DFT results

formula	case	theory	remark	per-solute average segregation energy vs. the ground-state site in bulk Cu, negative if bound [eV]
C segregated to the Σ75 (3 4̄ 0)/(2 1̄1 10) asymmetric grain boundary (52.2°) in fcc Cu	putative ground state, 4.17 solutes/nm²	PBEsol	not checked against measurements; the solute changed the boundary's structure; a lower structure may exist	-1.26